| Crystal | Space group | System | Functional | Remark | Result |
|---|---|---|---|---|---|
| half-Heusler ScPdSb | - | - | DFT-PBEsol | - | softest optical mode frequency at q = 0 (negative if unstable) 173.5 cm^-1 |
| trigonal HfSnSSe3 | P3m1, No. 156 | - | optB88-vdW | doubtful: the gap is so narrow that the bands may be inverted | orientationally averaged effective hole mass (harmonic average) 0.265 m_0 |
| tetragonal TaRu3AlZn | I4/mmm, No. 139 | - | DFT-r2SCAN | - | heat of formation -0.48 eV atom⁻¹ |
| trigonal RbScHgBr6 | P312, No. 149 | - | N12-SX | - | calculated band gap Eg 3.07 eV |
| monoclinic NiPt2Au9 | C2/m, No. 12 | ε_biax = +3% in the (001) plane | DFT-PBEsol | - | atomic volume 16.5 Å³ per atom |
| hexagonal TiGe2 | P6222, No. 180 | - | DFT-r2SCAN | - | softest optical mode frequency at q = 0 (negative if unstable) 106.9 cm^-1 |
| rhombohedral BaRh2Zn | R-3m, No. 166 | - | DFT-PBEsol | without LO-TO splitting | highest optical phonon frequency at Γ 232 cm^-1 |
| monoclinic Rb2BaSn2Te4 | C2/m, No. 12 | - | r²SCAN+SOC | - | heat of formation -1.04 eV atom⁻¹ |